First-principles data

Formula	Case	Theory	Remark	Result
an isolated pair of neutral Ta and Pt atoms	lowest electronic state found, classical scattering by the repulsive part of the potential, by centre-of-mass energy	scalar-relativistic LDA	not checked against measurements	momentum-transfer cross section (at 100 eV) 5.14 Å²; momentum-transfer cross section (at 300 eV) 3.55 Å²; momentum-transfer cross section (at 1000 eV) 2.17 Å²; momentum-transfer cross section (at 3000 eV) 1.29 Å²
an isolated pair of neutral Mg and Os atoms	lowest electronic state found, classical scattering by the repulsive part of the potential, by centre-of-mass energy	scalar-relativistic Hartree-Fock	not checked against measurements	momentum-transfer cross section (at 100 eV) 3.86 Å²; momentum-transfer cross section (at 300 eV) 2.31 Å²; momentum-transfer cross section (at 1000 eV) 1.18 Å²; momentum-transfer cross section (at 3000 eV) 0.593 Å²
Sr + Pd system (two neutral atoms in free space)	lowest-lying state found, classical elastic scattering, repulsive part of the interaction, vs. relative kinetic energy	scalar-relativistic Hartree-Fock	not checked against measurements	momentum-transfer cross section (at 100 eV) 4.67 Å²; momentum-transfer cross section (at 300 eV) 3.04 Å²; momentum-transfer cross section (at 1000 eV) 1.75 Å²; momentum-transfer cross section (at 3000 eV) 0.915 Å²
Y + Ta system (two neutral atoms in free space)	lowest-lying state found, classical elastic scattering, repulsive part of the interaction, vs. relative kinetic energy	scalar-relativistic LDA	not checked against measurements	momentum-transfer cross section (at 100 eV) 4.88 Å²; momentum-transfer cross section (at 300 eV) 3.20 Å²; momentum-transfer cross section (at 1000 eV) 1.84 Å²; momentum-transfer cross section (at 3000 eV) 1.02 Å²
isolated neutral Sb–Sb atom pair	lowest-lying state found, classical elastic scattering, repulsive part of the interaction, vs. relative kinetic energy	scalar-relativistic Hartree-Fock	not checked against measurements	momentum-transfer cross section (at 100 eV) 5.75 Å²; momentum-transfer cross section (at 300 eV) 3.72 Å²; momentum-transfer cross section (at 1000 eV) 2.12 Å²; momentum-transfer cross section (at 3000 eV) 1.13 Å²
Fe + Sn system (two neutral atoms in free space)	lowest-lying state found, classical elastic scattering, repulsive part of the interaction, vs. relative kinetic energy	scalar-relativistic PBE0	not checked against measurements	momentum-transfer cross section (at 100 eV) 4.44 Å²; momentum-transfer cross section (at 300 eV) 2.75 Å²; momentum-transfer cross section (at 1000 eV) 1.46 Å²; momentum-transfer cross section (at 3000 eV) 0.778 Å²
an isolated pair of neutral Li and Pt atoms	lowest electronic state found, classical scattering by the repulsive part of the potential, by centre-of-mass energy	scalar-relativistic PBE0	not checked against measurements	momentum-transfer cross section (at 100 eV) 2.08 Å²; momentum-transfer cross section (at 300 eV) 1.16 Å²; momentum-transfer cross section (at 1000 eV) 0.533 Å²; momentum-transfer cross section (at 3000 eV) 0.227 Å²
He + Sc system (two neutral atoms in free space)	lowest-lying state found, classical elastic scattering, repulsive part of the interaction, vs. relative kinetic energy	scalar-relativistic r²SCAN	not checked against measurements	momentum-transfer cross section (at 100 eV) 1.28 Å²; momentum-transfer cross section (at 300 eV) 0.579 Å²; momentum-transfer cross section (at 1000 eV) 0.211 Å²; momentum-transfer cross section (at 3000 eV) 0.0647 Å²
an isolated pair of neutral Ca and Pt atoms	lowest electronic state found, classical scattering by the repulsive part of the potential, by centre-of-mass energy	scalar-relativistic ωB97M-V	not checked against measurements	momentum-transfer cross section (at 100 eV) 4.20 Å²; momentum-transfer cross section (at 300 eV) 2.70 Å²; momentum-transfer cross section (at 1000 eV) 1.52 Å²; momentum-transfer cross section (at 3000 eV) 0.802 Å²
N + Si system (two neutral atoms in free space)	lowest-lying state found, classical elastic scattering, repulsive part of the interaction, vs. relative kinetic energy	scalar-relativistic LDA	not checked against measurements; the basis may hold a barely bound electron too tightly	momentum-transfer cross section (at 3000 eV) 0.155 Å²
Na + Ta system (two neutral atoms in free space)	lowest-lying state found, classical elastic scattering, repulsive part of the interaction, vs. relative kinetic energy	scalar-relativistic LDA	not checked against measurements	momentum-transfer cross section (at 100 eV) 3.54 Å²; momentum-transfer cross section (at 300 eV) 2.06 Å²; momentum-transfer cross section (at 1000 eV) 1.07 Å²; momentum-transfer cross section (at 3000 eV) 0.540 Å²
Cl + Cr system (two neutral atoms in free space)	lowest-lying state found, classical elastic scattering, repulsive part of the interaction, vs. relative kinetic energy	scalar-relativistic LDA	not checked against measurements	momentum-transfer cross section (at 100 eV) 3.08 Å²; momentum-transfer cross section (at 300 eV) 1.84 Å²; momentum-transfer cross section (at 1000 eV) 0.915 Å²; momentum-transfer cross section (at 3000 eV) 0.420 Å²